| Crystal | System | Method | Remark | Lower limit of log10 of the uptake rate on Cu(111) over that on Si3N4 (250 °C) | Lower limit of log10 of the uptake rate on Cu(111) over that on Si3N4 (350 °C) | Upper limit of log10 of the uptake rate on Cu(111) over that on Si3N4 (250 °C) | Upper limit of log10 of the uptake rate on Cu(111) over that on Si3N4 (350 °C) |
|---|---|---|---|---|---|---|---|
| bare Cu(111) versus amorphous Si3N4 with 4.3 NH2 and 4.3 NH per nm² | initial uptake of tetrakis(tert-butoxo)hafnium after the inhibitor acetylacetone (enol) (100 Pa; a layer with a one-molecule gap in each cell wherever it stays), precursor at 10 Pa | transition-state theory on rev-vdW-DF2//r2SCAN+rVV10 (no better than guessing on published processes) | this method missed its lab check on sticking probabilities; first steps on ideal surfaces, not a film's selectivity; one patch of a glass that a learned potential made; the limits are for a further step that takes 1 s or no time; the slab has a lower form; this approach missed its lab check on selectivity; uptake on Cu(111) may be too high | -3.2 | -4.1 | -0.3 | 0.2 |